Ag2ZnSiSSe3 (Cm, no. 8), ε_biax = -2.4% in the (100) plane
functional: PET-OMAD-S (machine-learned potential)
lowest ω_opt(Γ) (< 0 if imaginary): 39.61 cm^-1

GeAs2S4 (R-3m)
functional: DFT-LDA
formation enthalpy: -0.27 eV/atom

TlNaCu2Se2 (P-3m1, no. 164)
functional: B3PW91
computed bandgap energy: 1.26 eV

Zn3Al (R-3m, no. 166)
functional: HSE06 hybrid DFT
computed bandgap energy: 0.00 eV

CdMg4O5 (I-4m2, no. 119), strained +6.75% in shear between [001] and [100]
functional: PET-OMAD-S+D3(BJ) (machine-learned potential)
energy difference ΔE with respect to the unstrained lattice: 9.834 meV per atom
shearing stress (τ): 3.829 GPa

AuAl (Pm-3m, no. 221)
functional: optB88-vdW
formation enthalpy: -0.26 eV/atom
expt.: AuAl (phase not stated): formation enthalpy -18.5 kcal/mol (298 K)

Tl3In2Cl2Br3 (Cm), -1.2% biaxial strain in the (001) plane
functional: r2SCAN meta-GGA
lowest ω_opt(Γ) (< 0 if imaginary): 24.96 cm^-1

wurtzite cadmium telluride, uniaxial [0001] strain of +1%, laterally clamped
functional: DFT-LDA
lowest ω_opt(Γ) (< 0 if imaginary): 28.15 cm^-1

YScCu2Ga2 (P-3m1, no. 164)
functional: HSE06 hybrid DFT
elastic modulus C33: 154.5 GPa
elastic modulus C44: 50.49 GPa
isotropic Poisson ratio (VRH): 0.214
longitudinal wave speed cL in a polycrystal: 5.334 km/s
transverse sound velocity vt of the polycrystalline aggregate: 3.218 km/s
ΘD (elastic): 403.4 K

CoPt2NiAl4 (Cmmm, no. 65)
functional: DFT (PBEsol)
computed bandgap energy: 0.00 eV

Ba2SrRuO6 (I4/m, no. 87), -1.5% equibiaxial strain in (001), other strain components zero
functional: HSE06 hybrid DFT
remark: not the ground state; doubtful
computed bandgap energy: 0.70 eV

zincblende SiGe, +0.75% strain applied along the [110] axis
functional: DFT (PBEsol)
volume: 21.3 Å³ per atom

CuAg2Sn (C2/m, no. 12)
functional: SOGGA
computed bandgap energy: 0.00 eV

MgZnTe2 (P-4m2, no. 115), (1,1) superlattice
functional: r2SCAN meta-GGA
Tr(κL)/3 at 300 K: 12.29 W/m-K
phonon thermal conductivity perpendicular to the c-axis at 300 K: 13.04 W/m-K
κph ∥ c at 300 K: 10.79 W/m-K
isotropic average of the lattice thermal conductivity tensor at 300 K in the absence of isotopic disorder: 12.82 W/m-K

HfAuLi2 (F-43m, no. 216)
functional: DFT-LDA
D(E) averaged from about 0.2 eV below to about 0.2 eV above EF: 1.139 states/eV per atom
avg. Fermi velocity vF: 1.525 10⁵ m/s

CsAlH2 (Cmcm, no. 63)
functional: GW (G₀W₀@HSE06)
computed direct gap Eg,dir: 2.174 eV

HgBe3S2Te2 (P3m1, no. 156)
functional: SevenNet-l3i5 (machine-learned potential)
remark: doubtful: it relaxed to a cell whose proportions differ from the given one's by over 8%
formation enthalpy: -0.49 eV/atom

Y3Zn2CdIn6 (C2/m, no. 12), -1% strain applied along the [010] axis
functional: r2SCAN meta-GGA
lowest ω_opt(Γ) (< 0 if imaginary): 44.04 cm^-1

In2Al2PSb3 (R3m, no. 160)
functional: PET-OMAD-S (machine-learned potential)
remark: without LO-TO splitting
maximum zone-center phonon frequency (no LO-TO splitting): 404 cm^-1

SrClBr (R-3m, no. 166), ε_biax = -1% in the (11-20) plane
functional: DFT (PBEsol)
energy difference ΔE with respect to the unstrained lattice: 0.890 meV per atom
mean in-plane normal stress in the tension-positive convention: -0.485 GPa

AgHgBiF6 (P3, no. 143)
functional: SevenNet-l3i5 (machine-learned potential)
remark: without LO-TO splitting
maximum zone-center phonon frequency (no LO-TO splitting): 376 cm^-1

TiPtPd2 (Cmcm, no. 63)
functional: AM05
remark: doubtful: it includes the strain energy of another functional's geometry
formation enthalpy: -0.74 eV/atom

MgB2GeO6 (R-3, no. 148), ε_biax = +3% in the (11-20) plane
functional: r2SCAN meta-GGA
energy difference ΔE with respect to the unstrained lattice: 15.94 meV per atom
mean in-plane normal stress in the tension-positive convention: 9.175 GPa

Sr3In4 (Immm, no. 71)
functional: PET-OMAD-S (machine-learned potential)
volume: 32.3 Å³ per atom

rocksalt scandium monosulfide (Fm-3m, no. 225), -2.25% strain applied along the [001] axis
functional: SOGGA
lowest ω_opt(Γ) (< 0 if imaginary): 326.8 cm^-1

CaCu2SiTe4 (I-42m, no. 121)
functional: r2SCAN+D4
lowest ω_opt(Γ) (< 0 if imaginary): 25.11 cm^-1
mean electronic dielectric constant ε∞: 8.546
isotropically averaged refractive index n(λ → ∞): 2.923

SrC2 (strontium carbide) (C2/m, no. 12)
functional: r2SCAN meta-GGA
computed direct gap Eg,dir: 3.021 eV

In3Al2As3Sb2 (R3m, no. 160)
functional: DFT (PBEsol)
remark: doubtful
κph ∥ c at 300 K: 4.782 W/m-K

ScAl2N3 (P-6m2, no. 187), +0.75% strain applied along the [1-100] axis
functional: HSE06 hybrid DFT
computed bandgap energy: 3.71 eV

BeCd2S3 (Cmc2_1, no. 36)
functional: r2SCAN meta-GGA
mean electronic dielectric constant ε∞: 5.365
isotropically averaged refractive index n(λ → ∞): 2.316

Mo4SiC2P (P-6m2, no. 187)
functional: HSE06 hybrid DFT
remark: doubtful: it includes the strain energy of another functional's geometry
formation enthalpy: -0.13 eV/atom

1T-titanium ditelluride (P-3m1, no. 164), strained +1.5% in shear between [1-100] and [0001]
functional: r2SCAN+D3(BJ)
nearest-neighbor distance averaged over all atoms: 2.759 Å
shortest Ti–neighbor distance in the first coordination shell: 2.759 Å
first-shell Ti bond distance (max.): 2.763 Å